DFT results

When rhombohedral Mg3In2Se6 in R3, No. 146 is calculated with r2SCAN+rVV10, the density ρ is 4.24 g/cc, the energy above the lowest-energy combination of other phases is 34 meV atom⁻¹ and the E_coh is 3.52 eV per atom. We ran rev-vdW-DF2 on 1T-MoS2 in P-3m1, No. 164 and found that its density ρ is 5.03 g/cc, its energy above the lowest-energy combination of other phases is 269 meV atom⁻¹ and its N(EF) is 0.42 per eV per atom. In the lab, MoS2 (molybdenite 2H, P63/mmc) shows a density of 4.999 g/cm³ (X-ray density). When Na2Pd3O4 in Immm is calculated with r²SCAN, the density ρ is 6.50 g/cc, the energy above the lowest-energy combination of other phases is -6 meV atom⁻¹ and the E_coh is 3.86 eV per atom. Experimentally, it has a density of 6.49 g/cm³ (orthorhombic, X-ray density, X-ray diffraction). We ran r²SCAN on cubic AcS in Fm-3m, No. 225 and found that its density ρ is 7.59 g/cc, its energy above the lowest-energy combination of other phases is -96 meV atom⁻¹, its E_coh is 5.54 eV per atom and its N(EF) is 0.53 per eV per atom. We ran GGA-PBEsol on tetragonal TaSe4 in P4/mcc, No. 124 and found that its density ρ is 7.50 g/cc, its energy above the lowest-energy combination of other phases is 12 meV atom⁻¹ and its N(EF) is 0.25 per eV per atom. When rhombohedral Mg3MoO6 in R3, No. 146 is calculated with vdW-DF-cx, the density ρ is 4.16 g/cc and the energy above the lowest-energy combination of other phases is 24 meV atom⁻¹. We ran r²SCAN on trigonal Ba4Nb2O9 in P321, No. 150 and found that its density ρ is 5.64 g/cc, its energy above the lowest-energy combination of other phases is -29 meV atom⁻¹ and its E_coh is 6.26 eV per atom. When trigonal ZrNb2C3 in P-3m1, No. 164 is calculated with r²SCAN, the density ρ is 7.34 g/cc, the energy above the lowest-energy combination of other phases is 6 meV atom⁻¹, the E_coh is 7.68 eV per atom and the N(EF) is 0.28 per eV per atom. We ran r²SCAN on tetragonal Hf2AgCd in P4mm, No. 99 and found that its density ρ is 11.73 g/cc, its energy above the lowest-energy combination of other phases is -13 meV atom⁻¹ and its N(EF) is 0.28 per eV per atom. We ran r2SCAN+rVV10 on RbNa2Ag3P2 in R-3m and found that its density ρ is 4.62 g/cc, its energy above the lowest-energy combination of other phases is 7 meV atom⁻¹ and its E_coh is 2.81 eV per atom. We ran r²SCAN on monoclinic NbPt3 in P21/m, No. 11 and found that its density ρ is 17.99 g/cc, its energy above the lowest-energy combination of other phases is -77 meV atom⁻¹, its E_coh is 6.59 eV per atom and its N(EF) is 0.40 per eV per atom. When Ca16CrSi7O32 in P1 is calculated with r²SCAN, the density ρ is 3.36 g/cc, the energy above the lowest-energy combination of other phases is 19 meV atom⁻¹ and the E_coh is 6.11 eV per atom. We ran r²SCAN on ZnIn2SnP4 in I-4 and found that its density ρ is 4.62 g/cc, its energy above the lowest-energy combination of other phases is 3 meV atom⁻¹ and its E_coh is 3.21 eV per atom. When monoclinic ordered CoGe0.25Si0.75 in P21/m, No. 11 (NM calculation) is calculated with r²SCAN, the density ρ is 6.96 g/cc, the E_coh is 4.89 eV per atom and the N(EF) is 0.549 per eV per atom. We ran r2SCAN+rVV10 on monoclinic RuVTe3 in P21/m, No. 11 and found that its density ρ is 7.03 g/cc, its energy above the lowest-energy combination of other phases is 256 meV atom⁻¹, its E_coh is 4.07 eV per atom and its N(EF) is 0.40 per eV per atom. We ran r2SCAN+rVV10 on tetragonal La5AgSe8 in I-4, No. 82 and found that its density ρ is 6.46 g/cc, its energy above the lowest-energy combination of other phases is 17 meV atom⁻¹ and its E_coh is 5.37 eV per atom. We ran r²SCAN on Zr31ReGa16 in Fmm2 and found that its density ρ is 7.11 g/cc, its energy above the lowest-energy combination of other phases is 24 meV atom⁻¹, its E_coh is 5.29 eV per atom and its N(EF) is 0.74 per eV per atom. When rhombohedral CrSiTe3 in R-3, No. 148 is calculated with r2SCAN+rVV10, the density ρ is 5.51 g/cc, the energy above the lowest-energy combination of other phases is -51 meV atom⁻¹ and the E_coh is 3.54 eV per atom. In the lab, it shows a density of 5.621 g/cm³ (hexagonal, calculated from X-ray cell). When orthorhombic Nd3FeO6 in Cmc21, No. 36 is calculated with r²SCAN, the density ρ is 6.49 g/cc and the energy above the lowest-energy combination of other phases is -1 meV atom⁻¹. We ran r²SCAN on rhombohedral Mg3Ir2In2 in R-3m, No. 166 and found that its density ρ is 8.71 g/cc, its energy above the lowest-energy combination of other phases is 19 meV atom⁻¹, its E_coh is 3.83 eV per atom and its N(EF) is 0.42 per eV per atom. We ran r2SCAN+D4 on trigonal Sb3TeSe2 in P-3m1, No. 164 and found that its density ρ is 6.06 g/cc, its energy above the lowest-energy combination of other phases is 13 meV atom⁻¹ and its N(EF) is 0.02 per eV per atom. We ran r2SCAN+rVV10 on trigonal Ca2(O2)F2 in P-3m1, No. 164 and found that its density ρ is 3.08 g/cc, its energy above the lowest-energy combination of other phases is 100 meV atom⁻¹ and its E_coh is 5.13 eV per atom. We ran r²SCAN on tetragonal ZrPd6Au in P4/mmm, No. 123 and found that its density ρ is 12.16 g/cc, its energy above the lowest-energy combination of other phases is 6 meV atom⁻¹ and its N(EF) is 0.73 per eV per atom. We ran r2SCAN+rVV10 on trigonal ordered Mg0.2Hg0.8O in P3m1, No. 156 and found that its density ρ is 9.52 g/cc, its energy above the lowest-energy combination of other phases is 207 meV atom⁻¹, its E_coh is 2.66 eV per atom and its N(EF) is 0.11 per eV per atom. When orthorhombic KNaSiF6 in Pnma, No. 62 is calculated with r2SCAN+rVV10, the density ρ is 2.90 g/cc, the energy above the lowest-energy combination of other phases is 8 meV atom⁻¹ and the E_coh is 4.77 eV per atom. When trigonal Ti3Tc2Pd in P-3m1, No. 164 is calculated with r²SCAN, the density ρ is 8.27 g/cc, the energy above the lowest-energy combination of other phases is 29 meV atom⁻¹, the E_coh is 5.73 eV per atom and the N(EF) is 0.39 per eV per atom. When Ga7AlAs8 in F-43m is calculated with r²SCAN, the density ρ is 5.08 g/cc, the energy above the lowest-energy combination of other phases is 1 meV atom⁻¹ and the E_coh is 3.38 eV per atom. When monoclinic Zn2Sn2SbP3 in C2, No. 5 is calculated with r²SCAN, the density ρ is 4.92 g/cc, the energy above the lowest-energy combination of other phases is 34 meV atom⁻¹ and the E_coh is 2.97 eV per atom. We ran r²SCAN on orthorhombic LiMoO2(AsO4) in Pna21, No. 33 and found that its density ρ is 4.43 g/cc, its energy above the lowest-energy combination of other phases is 18 meV atom⁻¹ and its E_coh is 4.87 eV per atom. In the lab, it shows a density of 4.43 g/cm³ (X-ray density). When tetragonal Cs2HgO2 in I4/mmm, No. 139 is calculated with r²SCAN, the density ρ is 5.83 g/cc, the energy above the lowest-energy combination of other phases is -238 meV atom⁻¹ and the E_coh is 2.66 eV per atom. We ran r2SCAN+rVV10 on rhombohedral NaInSe2 in R-3m, No. 166 and found that its density ρ is 5.19 g/cc, its energy above the lowest-energy combination of other phases is -63 meV atom⁻¹ and its E_coh is 3.31 eV per atom. We ran r2SCAN+U on Y7Mn8SiTe8O48 in P1 and found that its density ρ is 5.43 g/cc and its energy above the lowest-energy combination of other phases is 53 meV atom⁻¹.